Simulation summary

Within r2SCAN with HSE06 band edges, Se vacancy in Ca3SeS2 [P-3m1] (remark: further charges may be stable) is found to have a (2+/1+) charge transition level above the VBM of 1.52 eV, a (2+/1+) charge transition level below the CBM of 1.59 eV, a (1+/0) charge transition level above the VBM of 2.58 eV and a donor ionization energy (1+/0) of 0.53 eV.
The cadmium–vacancy complex (Cd_Ga–V_Ga) in wurtzite gallium nitride [No. 186] was studied in HSE06 (remark: Cd_Ga–v_Ga can rearrange into a lower defect), where its (2-/3-) charge transition level above the VBM equals 2.14 eV and its (2-/3-) charge transition level below the CBM equals 1.05 eV.
Ca vacancy in CaTa2O(P4O13)(P2O7) [C2/m] was studied in HSE06 (remark: further charges may be stable), where its (3+/2+) charge transition level above the VBM equals 1.19 eV, its (3+/2+) charge transition level below the CBM equals 3.63 eV, its (2+/1+) charge transition level above the VBM equals 1.37 eV, its (2+/1+) charge transition level below the CBM equals 3.45 eV, its (1+/0) charge transition level above the VBM equals 1.53 eV and its donor ionization energy (1+/0) equals 3.29 eV.
The oxygen vacancy (V_O) in orthorhombic zinc gallate [No. 74] (site multiplicity 8, Wyckoff letter h, frac. coords 0 0.01 0.24) was studied in HSE06 (remark: further charges may be stable), where its (2+/0) charge transition level above the VBM equals 2.21 eV and its (2+/0) charge transition level below the CBM equals 1.16 eV.
Within HSE06, the calcium vacancy (V_Ca) in tetragonal ordered Sr0.8Ca0.2O [No. 87] is found to have a (1-/2-) charge transition level above the VBM of 0.72 eV and a (1-/2-) charge transition level below the CBM of 4.17 eV.
Interstitial In in ScInO3 [R-3] was studied in HSE06, where its (3+/1+) charge transition level above the VBM equals 4.06 eV and its (3+/1+) charge transition level below the CBM equals 0.82 eV.
N on Te's site in Hg2ZnTe3 [Cc] (site 4a at 0.12 0.43 0.36) was studied in HSE06, where its acceptor ionization energy (0/1-) equals 0.01 eV and its (0/1-) charge transition level below the CBM equals 0.65 eV.
Within DD-RSH-CAM, the silver vacancy (V_Ag) in tetragonal AlInAg2Se4 [No. 82] (2c lattice site at (0, 0.5, 0.25) in reduced coordinates) is found to have an acceptor ionization energy (0/1-) of 0.09 eV and a (0/1-) charge transition level below the CBM of 2.01 eV.
An oxygen-on-fluorine antisite defect (O_F) in rhombohedral lanthanum oxyfluoride was studied in r2SCAN with HSE06 band edges (remark: further charges may be stable), where its acceptor ionization energy (0/1-) equals 1.23 eV and its (0/1-) charge transition level below the CBM equals 4.62 eV.
A silver-on-cadmium antisite defect (Ag_Cd) in tetragonal CdAg2SiTe4 [No. 121] was studied in r2SCAN+rVV10 with HSE06 band edges, where its acceptor ionization energy (0/1-) equals 0.04 eV and its (0/1-) charge transition level below the CBM equals 1.07 eV.
An interstitial aluminum atom (Al_i) in monoclinic hafnium oxide [No. 14] was studied in HSE06, where its (3+/1+) charge transition level above the VBM equals 4.38 eV and its (3+/1+) charge transition level below the CBM equals 1.34 eV.
The calcium–vacancy complex (Ca_Al–V_Al) in α-alumina was studied in PBE0 (remark: Ca_Al–v_Al(0) can rearrange into a lower defect; Ca_Al–v_Al(-1) can rearrange into a lower defect; Ca_Al–v_Al can rearrange into a lower defect), where its acceptor ionization energy (0/1-) equals 2.02 eV.
A gallium-on-phosphorus antisite defect (Ga_P) in monoclinic Ga2Ca3P4 [No. 15] (on the 8f position with (x, y, z) = (0.11, 0.33, 0.48)) was studied in DD-RSH-CAM, where its (2+/1+) charge transition level above the VBM equals 0.19 eV, its (2+/1+) charge transition level below the CBM equals 1.65 eV, its (1+/0) charge transition level above the VBM equals 0.36 eV, its donor ionization energy (1+/0) equals 1.48 eV, its acceptor ionization energy (0/1-) equals 0.64 eV and its (0/1-) charge transition level below the CBM equals 1.20 eV.
An aluminum substitutional on tantalum (Al_Ta) in B-tantalum pentoxide [No. 15] was studied in r2SCAN with HSE06 band edges (remark: further charges may be stable), where its acceptor ionization energy (0/1-) equals 0.90 eV, its (0/1-) charge transition level below the CBM equals 3.80 eV, its (1-/2-) charge transition level above the VBM equals 1.25 eV and its (1-/2-) charge transition level below the CBM equals 3.44 eV.
A cobalt substitutional on zirconium (Co_Zr) in rhombohedral ZrY2CaO6 [No. 146] was studied in HSE06 (remark: further charges may be stable), where its (1-/2-) charge transition level above the VBM equals 2.76 eV, its (1-/2-) charge transition level below the CBM equals 3.47 eV, its (2-/3-) charge transition level above the VBM equals 5.83 eV and its (2-/3-) charge transition level below the CBM equals 0.40 eV.
Within DD-RSH-CAM, a gallium substitutional on germanium (Ga_Ge) in trigonal potassium hexafluorogermanate (remark: further charges may be stable) is found to have an acceptor ionization energy (0/1-) of 5.02 eV and a (0/1-) charge transition level below the CBM of 8.45 eV.